Computed values

compound, theory, E − E_hcp [meV per atom]
elemental silver (Ag), EAM (force field), -0.94